β-AgVO3 (Cm)
functional: an optimally tuned hybrid (PBE-based, with a spin-orbit correction)
calculated lowest direct band gap minus fundamental band gap from the optimally tuned hybrid: 0.07 eV

otavite (cadmium(II) carbonate) (R-3c)
functional: an optimally tuned hybrid (PBE-based, with a spin-orbit correction)
calculated lowest direct band gap minus fundamental band gap from the optimally tuned hybrid: 0.82 eV

Ba3Lu2O6 (I4/mmm)
functional: an optimally tuned hybrid (PBE-based, with a spin-orbit correction)
calculated lowest direct band gap minus fundamental band gap from the optimally tuned hybrid: 0.00 eV

Zn3Hf2O7 (Cmc21)
functional: an optimally tuned hybrid (PBE-based, with a spin-orbit correction)
calculated lowest direct band gap minus fundamental band gap from the optimally tuned hybrid: 0.00 eV

LiCd2InTe4 (I-42m)
functional: an optimally tuned hybrid (PBE-based, with a spin-orbit correction)
calculated lowest direct band gap minus fundamental band gap from the optimally tuned hybrid: 0.00 eV

Cu2AlBS4 (I-4)
functional: an optimally tuned hybrid (PBE-based, with a spin-orbit correction)
calculated lowest direct band gap minus fundamental band gap from the optimally tuned hybrid: 0.00 eV

LuCuO2 (R-3m)
functional: an optimally tuned hybrid (PBE-based, with a spin-orbit correction)
calculated lowest direct band gap minus fundamental band gap from the optimally tuned hybrid: 0.13 eV

indium(II) telluride (R3m)
functional: an optimally tuned hybrid (PBE-based, with a spin-orbit correction)
calculated lowest direct band gap minus fundamental band gap from the optimally tuned hybrid: 0.14 eV

InGeTe3 (R-3)
functional: an optimally tuned hybrid (PBE-based, with a spin-orbit correction)
calculated lowest direct band gap minus fundamental band gap from the optimally tuned hybrid: 0.09 eV

Mg2HgTe3 (Imm2)
functional: an optimally tuned hybrid (PBE-based, with a spin-orbit correction)
calculated lowest direct band gap minus fundamental band gap from the optimally tuned hybrid: 0.00 eV

AgCd2InS4 (Cm)
functional: an optimally tuned hybrid (PBE-based, with a spin-orbit correction)
calculated lowest direct band gap minus fundamental band gap from the optimally tuned hybrid: 0.00 eV

K2GeTe4 (P21/c)
functional: an optimally tuned hybrid (PBE-based, with a spin-orbit correction)
calculated lowest direct band gap minus fundamental band gap from the optimally tuned hybrid: 0.06 eV

calcium pyroantimonate (Imma)
functional: an optimally tuned hybrid (PBE-based, with a spin-orbit correction)
calculated lowest direct band gap minus fundamental band gap from the optimally tuned hybrid: 0.31 eV

MgCdSn2As4 (I-4)
functional: an optimally tuned hybrid (PBE-based, with a spin-orbit correction)
calculated lowest direct band gap minus fundamental band gap from the optimally tuned hybrid: 0.00 eV

βII-trilithium vanadate
functional: an optimally tuned hybrid (PBE-based)
calculated lowest direct band gap minus fundamental band gap from the optimally tuned hybrid: 0.07 eV
tuned amount of Fock exchange in the short range: 25.9 %
spread Ω of the Wannier function used in the optimal tuning: 1.00 Å²

Ge2As2Se5 (P-3m1)
functional: an optimally tuned hybrid (PBE-based, with a spin-orbit correction)
calculated lowest direct band gap minus fundamental band gap from the optimally tuned hybrid: 0.00 eV

alpha-distrontium divanadate
functional: an optimally tuned hybrid (PBE-based, with a spin-orbit correction)
calculated lowest direct band gap minus fundamental band gap from the optimally tuned hybrid: 0.04 eV

K2NaAlAs2 (Ibam)
functional: an optimally tuned hybrid (PBE-based, with a spin-orbit correction)
calculated lowest direct band gap minus fundamental band gap from the optimally tuned hybrid: 0.14 eV

zircon (ZrSiO4)
functional: an optimally tuned hybrid (PBE-based, with a spin-orbit correction)
calculated lowest direct band gap minus fundamental band gap from the optimally tuned hybrid: 0.30 eV

ZnBeO2 (Pna21)
functional: an optimally tuned hybrid (PBE-based, with a spin-orbit correction)
calculated lowest direct band gap minus fundamental band gap from the optimally tuned hybrid: 0.00 eV

RbLaNb2O7 (Imma)
functional: an optimally tuned hybrid (PBE-based, with a spin-orbit correction)
calculated lowest direct band gap minus fundamental band gap from the optimally tuned hybrid: 0.04 eV

CaFe2O4-type strontium yttrate
functional: an optimally tuned hybrid (PBE-based, with a spin-orbit correction)
calculated lowest direct band gap minus fundamental band gap from the optimally tuned hybrid: 0.00 eV

Cu2ZnSiSe2S2 (C2)
functional: an optimally tuned hybrid (PBE-based, with a spin-orbit correction)
calculated lowest direct band gap minus fundamental band gap from the optimally tuned hybrid: 0.00 eV

Ca2Sn3O8 (C2/m)
functional: an optimally tuned hybrid (PBE-based, with a spin-orbit correction)
calculated lowest direct band gap minus fundamental band gap from the optimally tuned hybrid: 0.28 eV

stillwellite-type LBGO (P31)
functional: an optimally tuned hybrid (PBE-based, with a spin-orbit correction)
calculated lowest direct band gap minus fundamental band gap from the optimally tuned hybrid: 0.01 eV

CuAlGeTe4 (I-4)
functional: an optimally tuned hybrid (PBE-based, with a spin-orbit correction)
calculated lowest direct band gap minus fundamental band gap from the optimally tuned hybrid: 0.48 eV

CaMgF4 (C2/c)
functional: an optimally tuned hybrid (PBE-based)
calculated lowest direct band gap minus fundamental band gap from the optimally tuned hybrid: 0.03 eV
tuned amount of Fock exchange in the short range: 46.6 %
spread Ω of the Wannier function used in the optimal tuning: 0.57 Å²

ordered GaTe0.25Se0.75 (Cm)
functional: an optimally tuned hybrid (PBE-based, with a spin-orbit correction)
calculated lowest direct band gap minus fundamental band gap from the optimally tuned hybrid: 0.00 eV

Ba4Ge2Te5Se3 (P1)
functional: an optimally tuned hybrid (PBE-based, with a spin-orbit correction)
calculated lowest direct band gap minus fundamental band gap from the optimally tuned hybrid: 0.00 eV

La4O4Se3 (Amm2)
functional: an optimally tuned hybrid (PBE-based, with a spin-orbit correction)
calculated lowest direct band gap minus fundamental band gap from the optimally tuned hybrid: 0.00 eV

K2AsS3 (C2/m)
functional: an optimally tuned hybrid (PBE-based, with a spin-orbit correction)
calculated lowest direct band gap minus fundamental band gap from the optimally tuned hybrid: 0.08 eV

LiGaSi2O6 clinopyroxene (C2/c)
functional: an optimally tuned hybrid (PBE-based, with a spin-orbit correction)
calculated lowest direct band gap minus fundamental band gap from the optimally tuned hybrid: 0.16 eV